| crystal | space group | system | theory | remark | result | experiment |
|---|---|---|---|---|---|---|
| CuAlBr4 | P-42c | Zn substituting for Al, 1 in 4 | DFT (PBEsol) | - | largest spin moment on one atom 0.161 μB | - |
| Pd-Au-Ag-Sn compound Pd2AuAgSn4 | P-3m1 | - | DFT (LDA) | - | density of states within about 0.2 eV of the Fermi level 0.380 states/eV per atom | - |
| rhodium platinum germanide (RhPtGe2) | Pmn21 | (010) slab, 16.6 Å thick | PET-OMat-S (machine-learned potential) | - | surface energy 1.62 J/m² | - |
| orthorhombic silicon diselenide | - | Mg at the Si position (Mg_Si), substitution level 1/12 | DFT (PBEsol) | - | computed widest gap near the Fermi level 1.510 eV; computed gap between filled and empty levels 0.000 eV | undoped SiSe2 (phase not stated): band gap 2.4 eV |
| barium molybdenum telluride (BaMo6Te8) | R-3 | neutral Mo-on-Te antisite (Mo_Te) (3-fold site), supercell size: 30 atoms | DFT (LDA) | doubtful: the average over energy may be far from the value at the Fermi level itself, and can even change the other way | density of states within about 0.4 eV of the Fermi level 0.313 states/eV per atom | - |
| titanium nickel phosphide (Ti5Ni4P4) | P-1 | Pt at the Ni position (Pt_Ni), substitution level 1/8 | PET-OMat-S (machine-learned potential) | - | substitution energy 0.32 eV | - |
| Al2B2N3As | Cm | - | PET-OMAD-S (machine-learned potential) | without LO-TO splitting | highest zone-center phonon 1116 cm⁻¹ | - |
| MgYSc2Zn4 | R-3m | - | PET-OMat-S (machine-learned potential) | - | elastic constant C44 31.53 GPa; Poisson's ratio (Hill average) 0.275 | - |
| K2MgC2O6 | R-3m | neutral H interstitial, 33-atom cell, from the pure elements | MACE-MPA-0 (machine-learned potential) | - | formation energy 1.12 eV | - |
| Sn4As3S | Cmmm | neutral S-on-Sn antisite (next to 5 As and 1 S), 32-atom cell | vdW-DF2 | - | density of states within about 0.4 eV of the Fermi level 0.404 states/eV per atom | - |
| SrAs2Se4 | P1 | - | DFT (r2SCAN) | - | density 4.411 g/cm³; mean distance to the nearest neighbour 2.472 Å; lattice constant a 5.942 Å; lattice constant b 6.152 Å; lattice constant c 6.214 Å; mean distance from Se to its nearest neighbour 2.390 Å | - |
| Nb10MoWSn4 | I-42m | - | PET-OMAD-S (machine-learned potential) | - | formation energy -0.16 eV per atom | - |
| rubidium lithium chromium iodide (Rb2LiCrI6) | P-3m1 | (10-10) slab, 13.6 Å thick | DFT (LDA) | - | electron affinity 4.12 eV | - |
| BaLi2SiSTe3 | Cm | - | DFT (PBEsol) | - | hole mass (harmonic mean over directions) 0.561 m_e; shear modulus (Hill average) 13.66 GPa; Young's modulus (Hill average) 35.45 GPa; highest zone-centre vibration of the computed cell 486.1 cm⁻¹; Poisson's ratio (Hill average) 0.298; longitudinal speed of sound in a polycrystal 3.294 km/s | - |
| YScNb2Ge2 | P4mm | neutral Ge vacancy (next to 4 Nb, 1 Sc and 4 Y), 24-atom cell, from the pure elements | r²SCAN-L | doubtful: it includes the strain energy of another functional's geometry | formation energy 3.68 eV | - |
| Au8Cu | I4/mmm | (001) surface, 7.9 Å film | MACE-MPA-0 (machine-learned potential) | - | surface energy 0.91 J/m² | - |
| CsCl-type InRh | Pm-3m | Sn at the In position (Sn_In), substitution level 1/16 | PET-OMAD-S (machine-learned potential) | - | substitution energy 0.07 eV | - |
| Ti-Nb-Al compound TiNbAl2 | I-4m2 | Si at the Al position (Si_Al) (site 1 of 2), substitution level 1/18 | DFT (r2SCAN) | - | lattice constant a 3.863 Å; lattice constant c 8.769 Å; mean distance from the doped site to its 12 nearest neighbours 2.839 Å; change in volume per atom -0.548 % | - |
| calcium zirconium lead oxide (Ca2ZrPbO6) | R3 | - | DFT (r2SCAN) | - | mean electronic relative permittivity 4.541; long-wavelength refractive index (mean over directions) 2.131; birefringence (extraordinary less ordinary index) -0.034 | - |
| chromium gold fluoride (CrAuF6) | R-3 | - | DFT (PBEsol) | - | largest spin moment on one atom 1.603 μB | - |
| GeSbTe | Pnna | - | rVV10 | - | volume 33.6 Å³ per atom | - |
| Mg8SiSn3 | Pm-3m | - | DFT (PBEsol) | - | longitudinal speed of sound in a polycrystal 5.085 km/s; transverse speed of sound in a polycrystal 2.978 km/s; elastic Debye temperature 338.9 K | - |
| BaCu2HfSe4 | I222 | (001) surface, 8.5 Å film | HISS | - | electron affinity 2.93 eV | - |
| cobalt gold telluride (Co2AuTe4) | I41/amd | neutral H interstitial (H_i), pure-element reservoirs, 28-atom supercell | hybrid DFT (HSE06) | doubtful: it includes the strain energy of another functional's geometry | formation energy 0.75 eV | - |